Calculated properties

LaPd$_{2}$Sb$_{2}$ (103) surface [P4/nmm]
functional: r2SCAN
work function: 4.13 eV

NbS3 [P21/m], (102) surface
functional: r2SCAN+rVV10
work function: 4.30 eV

ScMo$_{3}$N$_{6}$ (11$\bar{2}$2) surface [P6$_{3}$22]
functional: r2SCAN
work function: 5.63 eV

NaPtGa$_{2}$ (0001) surface [P$\bar{3}$m1]
functional: r2SCAN+rVV10
work function: 1.89 eV

MoRe$_{2}$Al (211) surface [Fm$\bar{3}$m]
functional: r2SCAN
work function: 4.58 eV

Hf$_{4}$MoGe$_{3}$ (101) surface [I4/mcm]
functional: r2SCAN
work function: 3.80 eV

CuAs [P63/mmc], (10-11) surface
functional: r2SCAN
work function: 4.98 eV

Pd$_{2}$TaGa (111) surface [Fm$\bar{3}$m]
functional: r2SCAN
work function: 4.87 eV